Crystal	Case	Functional	Remark	¹⁷O quadrupolar coupling constant C_Q [MHz]
amorphous InGaZnO4 generated with a cooling rate of 270 K/ps	O atom (bonded to 1 In, 1 Ga and 2 Zn at 1.89 to 2.15 Å), undefected host, quenched structure no. 7	HSE06 on r²SCAN geometries	such values missed their lab check; a learned potential made the glass	-3.52